DFT results

With r2SCAN-L, we obtain for AgTe in Pnma a calculated least direct gap of 0.51 eV. As measured, it has a band gap of 0.73 eV (orthorhombic).